Simulation summary

Q: What does HSE12 give for CaPd2AsP3 (space group Imm2) (-1.2% biaxial strain in the (001) plane)?
A: The E_strained − E_unstrained is 3.818 meV atom⁻¹ and the mean in-plane stress (negative in compression) is -2.673 GPa.

Task: estimate the GGA-PBEsol result for BaAl2PbO6 (space group R-3, rhombohedral).
Answer: formation enthalpy -2.37 eV per atom

Q: What does MS0 give for K2OsO2BrCl3 (space group Fmm2, orthorhombic) (remark: doubtful)?
A: The conduction-band effective mass is 5.79 m_0.

Q: What does GGA-PBEsol give for Na2TlGaSe6 (space group Cm, monoclinic)?
A: The volumetric mass density is 5.215 g/cm³, the ⟨dNN⟩ is 2.656 angstrom, the lattice parameter along the a axis is 9.184 angstrom, the b-axis length is 7.367 angstrom, the unit-cell parameter c is 7.533 angstrom and the conventional-cell β is 97.26 deg.